LiMnAu₂ in Fm-3m, cubic (UUDD spin arrangement) was studied in WC, where its calculated band gap equals 0.00 eV.
Within HISS, La₈Sc₂Sb₂SeS₃ in C2/m, monoclinic is found to have a calculated band gap of 0.00 eV.
PdPtSi2 in P4mm (+1% uniaxial strain along [100], other dimensions held) was studied in HSE06, where its calculated band gap equals 0.00 eV.
Within CAM-B3LYP, In₆WO₁₂ in R-3, rhombohedral is found to have a calculated band gap of 6.81 eV.
Within PBEsol+D3(BJ), cadmium silicon arsenide in Fdd2, orthorhombic is found to have a calculated band gap of 0.59 eV. As measured, CdSiAs2 (chalcopyrite, I-42d) has a band gap of 1.6 eV (298 K).
Within TPSS, MgCd4S2Se3 in R3m is found to have a calculated band gap of 1.06 eV.
Sr₂CoGe in R3m, rhombohedral (ε_[0001] = -1%, uniaxial) was studied in HSE06, where its calculated band gap equals 0.00 eV.
V₂Se₃SH₂ in Pm, monoclinic was studied in mBJ, where its calculated band gap equals 1.18 eV.